Computed values

[r2SCAN+rVV10] FeTeO3F (P21/c) (remark: not the ground state): net magnetization = 0.83 μB per atom
[DFT (PBEsol)] NbTa2CrC4 (R3m): density of electronic states g(E) within roughly 0.4 eV on either side of the Fermi level = 0.434 states/eV per atom, spin polarisation in the vicinity of the Fermi level = 18.32 %, largest atomic spin magnetic moment = 1.561 μB